With r2SCAN+rVV10, we obtain for Mo(CO)6 adsorbed on a full inhibitor layer of butylamine (bound by BuNH2 → C4H10N* + ½ H2; 5.6 per nm²) on pristine TiN(100) (1.78 nm² of surface per supercell) (remark: not checked against measurements; its electronic state is in doubt) a molecular ΔE_ads (negative for binding) of -0.32 eV.